Computed values

Formula; System; Method; Remark; Result
F/a-HfO2 at 6.7 F atoms nm⁻²; "O atom (bonded to H and O, and to Hf of the surface; donating an H bond to F; one of 2 alike) of intact adsorbed H2O2, at a coverage of 0.84/nm²"; PBEsol ΔSCF on r2SCAN+rVV10 geometries; "its lab check passed, but had no case like this; one small patch, and a learned potential made the glass; the surface is metastable, as it has a lower form; a bond of the surface opens; less sure, as electrons probably drifted into a level that the hole pulls down"; "O 1s BE (vs. E_vac of the adsorbate-free surface, one-point calibration to experiment) 540.58 eV; O 1s BE shift from the substrate signal 4.80 eV"
amorphous SiO2 terminated with 2.1 OSiMe3 and 2.1 OH per nm²; "O atom (in C5H10O2; bonded to C, and to Si of the surface) of reacted tBuCOOH (turned into C6H13O2 (with CH3 from the slab, on Si)), at a coverage of 0.69/nm²"; r2SCAN ΔSCF on r2SCAN+rVV10 geometries; "its lab check passed, but had no case like this; one small patch, and a learned potential made the glass; the surface is metastable, as it has a lower form; other products may be lower"; "O 1s BE (vs. E_vac of the adsorbate-free surface, one-point calibration to experiment) 536.35 eV; O 1s BE shift from the substrate signal -1.23 eV; O 1s initial-state shift vs. the substrate line -1.09 eV; core-hole screening contribution to the O 1s BE shift relative to the substrate signal -0.14 eV"
bare TiO2 anatase (101) surface; "surface O atom (bonded to 2 Ti, and to Zr of the adsorbate; level with the adsorbate-free surface's top heavy atom; one of 2 alike) beside intact adsorbed ZrCl4, at a coverage of 0.86/nm²"; r2SCAN ΔSCF on r2SCAN+rVV10 geometries; its lab check passed, but had no case like this; "O 1s BE (vs. E_vac of the adsorbate-free surface, one-point calibration to experiment) 535.75 eV; O 1s BE shift from the substrate signal 0.17 eV; O 1s initial-state shift vs. the substrate line -0.01 eV; core-hole screening contribution to the O 1s BE shift relative to the substrate signal 0.18 eV"